Computed values

Compound, Space group, System, Method, Remark, Net p spin on the atom (in its PAW sphere) [electrons]
monoclinic HfO2, P21/c, "In on Hf's site next to a vacancy of O, charge 0, spin 1/2, on the O site with 3 Hf at a mean 2.08 Å, about C1 symmetry, nucleus: O with 3 Hf at 2.10 to 2.21 Å and 1 In at 2.29 Å, 2.29 Å from the atom with the most spin", HSE06 hybrid DFT, this charge is never the stable one, 0.015
alpha-quartz silicon dioxide, "P3221, #154", "complex of a Sn-on-Si substitution and an O monovacancy, charge -1, spin 1/2, about C1 symmetry, nucleus: O with 2 Si at 1.61 to 1.62 Å, 3.35 Å from the atom with the most spin", HSE06 hybrid DFT, -, 0.005
alpha-aluminum oxide, -, "complex of a C-on-Al substitution and an O self-interstitial, charge 0, spin 1/2, about C1 symmetry, nucleus: O with 4 Al at 1.82 to 2.08 Å, 2.23 Å from the atom with the most spin", HSE06 hybrid DFT, this charge is never the stable one, 0.047